crystal, case, method, remark, bond cleavage energy at 0 K [eV]
dissociation of VOF into VO and F in the gas phase, -, B2GP-PLYP-D3(BJ)//ωB97X-D3(BJ), not checked against measurements, 5.66
the gas-phase dissociation TaCl(OEt) → TaCl + OEt, -, CCSD(T)//ωB97X-D3(BJ), not checked against measurements; a ground state's spin is unsure; a structure keeps a stray imaginary mode, 5.48
dissociation of SbHBr2 into SbHBr and Br in the gas phase, -, r2SCAN-D4//ωB97X-D3(BJ), not checked against measurements, 2.76
dissociation of ZrCl3(NCO) into ZrCl2(NCO) and Cl in the gas phase, -, r2SCAN-D4//ωB97X-D3(BJ), not checked against measurements, 4.99
the gas-phase dissociation Hf(CF3)(OMe)3 → Hf(CF3)(OMe)2 + OCH3, -, ωB97M-V//ωB97X-D3(BJ), not checked against measurements, 5.44
dissociation of MoClBr into MoBr and Cl in the gas phase, -, r2SCAN-D4//ωB97X-D3(BJ), not checked against measurements, 3.94
gas-phase dissociation BH(NMe3) → B(NMe3) + H, -, ωB97M-V//ωB97X-D3(BJ), not checked against measurements; a ground state's spin is unsure, 3.69
the gas-phase dissociation Si2H5(NiPr2) → SiH3SiH2N(CH(CH3)2)CHCH3 + CH3, parent molecule: (diisopropylamino)disilane, r2SCAN-D4//ωB97X-D3(BJ), not checked against measurements, 3.01
gas-phase dissociation MoOCl(NEt2) → MoCl(NEt2) + O, -, B2GP-PLYP-D3(BJ)//ωB97X-D3(BJ), not checked against measurements; a ground state's spin is unsure, 6.75
dissociation of SiOCl(OH) into SiO(OH) and Cl in the gas phase, -, ωB97M-V//ωB97X-D3(BJ), not checked against measurements, 4.53
gas-phase dissociation GeMe2I → GeMeI + CH3, -, CCSD(T)//ωB97X-D3(BJ), not checked against measurements, 1.74
gas-phase dissociation ZnEt(tBu) → Zn(tBu) + C2H5, -, ωB97M-V//ωB97X-D3(BJ), not checked against measurements, 2.70
gas-phase dissociation GeCl(NMe2) → GeCl + NMe2, -, B2GP-PLYP-D3(BJ)//ωB97X-D3(BJ), not checked against measurements, 3.41
gas-phase dissociation ZrCl2(NMe2)2 → ZrCl(NMe2)2 + Cl, -, B2GP-PLYP-D3(BJ)//ωB97X-D3(BJ), not checked against measurements, 5.28
ReF → Re + F (gas phase), -, r2SCAN-D4//ωB97X-D3(BJ), "not checked against measurements; includes a large, rough spin-orbit shift; a ground state's spin is unsure", 4.74
gas-phase dissociation SnCl2(OMe) → SnCl2 + OCH3, -, ωB97M-V//ωB97X-D3(BJ), not checked against measurements, 1.26